Computed values

* hydrogen–vacancy complex (one H in V_O) in low-density amorphous InGaZnO₄ with ρ = 4.75 g/cm³, mean over 3 sites with 3 In around the site, Fermi level at the conduction band minimum, against ½O2 and ½H2: HSE06 hybrid DFT (remark: a learned potential made the glass; not checked against measurements; some of its traps are shallow in r2SCAN, and may ionise in a larger cell) formation energy in charge state -1 4.04 eV